According to HSE06, the Ti-on-W substitutional defect in suspended monolayer 2H-WSe2 subjected to 2% equibiaxial tension (remark: a lower bound, as the guest's own compounds aren't counted; not checked against measurements) has a neutral defect formation energy under W-rich conditions, with μ_Ti referenced to hcp Ti of -0.92 eV and a neutral defect formation energy under Se-rich conditions, with μ_Ti referenced to hcp Ti of -2.83 eV.